Calculated properties

the gas-phase reaction TaF4(NMe2) → TaF4 + NMe2 / a collision-limit estimate on ωB97M-V//PBE0-D3(BJ) (remark: not checked against measurements) / log10 of an upper bound on the high-pressure rate constant in s⁻¹ (200 °C): -19.4 / log10 of an upper bound on the high-pressure rate constant in s⁻¹ (300 °C): -12.6 / log10 of an upper bound on the high-pressure rate constant in s⁻¹ (400 °C): -7.9
loss of I⁻ from CFClI2 on gas-phase electron attachment to leave neutral CFClI / r2SCAN-D4//ωB97X-D3(BJ) (remark: not checked against measurements) / thermochemical threshold energy at 0 K: -1.35 eV
pair of neutral Y and Pt atoms in vacuum, lowest electronic state obtained, classical binary collision, repulsive part of the potential only, energy in the centre-of-mass frame / scalar-relativistic ωB97M-V (remark: not checked against measurements) / momentum-transfer cross section (at 100 eV): 4.94 Å² / momentum-transfer cross section (at 300 eV): 3.32 Å² / momentum-transfer cross section (at 1000 eV): 1.95 Å² / momentum-transfer cross section (at 3000 eV): 1.08 Å²
gas-phase reaction As(OtBu)3 → As(OH)(OtBu)2 + Me2C=CH2 / transition-state theory on CCSD(T)//PBE0-D3(BJ) (remark: not checked against measurements) / log10 of the high-pressure rate constant in s⁻¹ (200 °C): -11.0 / log10 of the high-pressure rate constant in s⁻¹ (300 °C): -6.6 / log10 of the high-pressure rate constant in s⁻¹ (400 °C): -3.5
methylated amorphous SiO2 (a model of SiOCH), with 2.8 Si-CH3 and 1.4 OH per nm², bis(cyclopentadienyl)dihydridomolybdenum adsorbed, 1.45 nm² cell / ωB97M-V//r2SCAN+rVV10 (remark: not checked against measurements; one patch of a glass that a learned potential made; the slab may have a lower form) / molecular adsorption energy (negative if bound): -0.96 eV
clean (111) facet of Cu, RuO4 adsorbed on a full inhibitor layer of 1,2,4-triazole (bound by triazole → C2H2N3* + ½ H2; 5.4 per nm²), 1.48 nm² supercell / rev-vdW-DF2//r2SCAN+rVV10 (remark: not checked against measurements; it binds more strongly between the inhibitors) / molecular adsorption energy (negative if bound): -0.41 eV
Mo(110)-(2×1)-O (θ = 1/2, 3-fold hollow sites), surface Mo atom (bonded to H, O and 10 Mo, and to Si of the adsorbate; 1.0 Å below the adsorbate-free surface's top heavy atom; one of 2 alike) beside intact adsorbed Si2H6, at a coverage of 0.89/nm² / r2SCAN+rVV10 (remark: partly dissociated, with a bond stretched by over 18%) / bond length Mo-H: 1.88 Å / bond length Mo-O: 2.15 Å / shortest bond length Mo-Mo: 2.65 Å / longest bond length Mo-Mo: 3.24 Å / bond length Mo-Si (to the adsorbate): 2.59 Å
the gas-phase dissociative ionization e⁻ + FNO2 → FNO⁺ (as loosely held pieces) + O + 2 e⁻ / PBE0-D3(BJ)//ωB97X-D3(BJ) (remark: not checked against measurements) / thermochemical threshold energy at 0 K: 15.17 eV
β-trisilicon tetranitride (P63/m), As incorporated on the N sublattice, charge -1, spin 1/2, on the N site with 3 Si at a mean 1.74 Å, about C1 symmetry, nucleus: Si with 4 N at 1.73 to 1.76 Å, 3.17 Å from the atom with the most spin / HSE06 (remark: this charge is never the stable one) / net spin on the atom (in its Voronoi cell): 0.021 electrons / net s spin on the atom (in its PAW sphere): 0.009 electrons / net p spin on the atom (in its PAW sphere): 0.010 electrons / net d spin on the atom (in its PAW sphere): 0.001 electrons
the reaction SiFI3* → SiFI2* + I* on Si-terminated Mo3Si(110) / r2SCAN+rVV10//rev-vdW-DF2 (remark: the same calculation in rev-vdW-DF2 missed its lab check; the barrier may be too low, as DFT didn't follow the whole path) / activation barrier from the adsorbed reactant: 0.17 eV / energy of the transition state relative to the gas-phase reactant: -2.10 eV
reaction [Pt(OH)6]²⁻ + Cl⁻ + H⁺ ⇌ [PtCl(OH)5]²⁻ + H2O in aqueous solution / ωB97M-V/SMD//B3LYP-D4 with 12 explicit outer waters plus a DLPNO-CCSD(T) correction found without them (remark: not checked against measurements, and ωB97M-V/SMD's mean absolute error on binding constants is 1.8 log units) / log10 of the equilibrium constant at 25 °C: 8.2
amorphous phase of Si2N2O, reaction Si-N + HBr → Si-Br + H-N of one molecule with one Si-N bond, attack at Si bearing 1 O and 3 N, on one 1.87 Å bond picked for its low-lying product, the leaving N shared by 3 Si at 89° and 153° to the bond / rev-vdW-DF2 on r2SCAN+rVV10 geometries (remark: not checked against measurements; a learned potential made the glass) / energy of the molecule beside the bond before it reacts (relative to the free gas and the empty glass): 0.49 eV
gas-phase addition Ta((CH3)3CN)(N(CH3)2)3 + HI → Ta((CH3)3CNH)(N(CH3)2)3I / PW6B95-D3(BJ)//ωB97X-D3(BJ) (remark: not checked against measurements) / reaction enthalpy at 298 K: -143.9 kJ/mol
otherwise clean Ge(001)-2×1, with one Sn atom as the first atom's partner in its dimer, reaction H* + H* → H2(g) (recombinative desorption) at neighbouring atoms of two dimers in one row (Ge-H and Ge-H), 2.56 nm² cell / transition-state theory on HSE06-D3(BJ)//r2SCAN+rVV10 (remark: r2SCAN+rVV10 missed its lab check on barriers) / log10 of the rate constant of crossing the barrier in s⁻¹ (300 °C): -0.4 / log10 of the rate constant of crossing the barrier in s⁻¹ (400 °C): 1.6 / log10 of the rate constant of crossing the barrier in s⁻¹ (500 °C): 3.1
the gas-phase ion-pair formation e⁻ + InCl2(OPh) → InCl2⁻ + OPh⁺ + e⁻ / PBE0-D3(BJ)//ωB97X-D3(BJ) (remark: not checked against measurements) / thermochemical threshold energy at 0 K: 7.55 eV
clean (0001) facet of Ru, reaction Ru(PhEt)(Et-chd) → Ru(PhEt)* + Et-chd* (Ru(PhEt)(Et-chd) = (1-ethyl-1,4-cyclohexadiene)(ethylbenzene)ruthenium) at a full inhibitor layer of acetylacetone (enol) (bound by Hacac → C5H7O2* + ½ H2; 2.5 per nm²), cell footprint 1.57 nm², gas pressure set to 10 Pa / transition-state theory on optB88-vdW//r2SCAN+rVV10 (remark: not checked against measurements; from a constrained structure, not a true saddle; the final products' energy is unknown; the inhibitors move aside, over an unknown barrier; with estimated vibrations) / log10 of the net rate per site in s⁻¹, ignoring competing reactions (150 °C): -34.3 / log10 of the net rate per site in s⁻¹, ignoring competing reactions (250 °C): -27.8 / log10 of the net rate per site in s⁻¹, ignoring competing reactions (350 °C): -23.3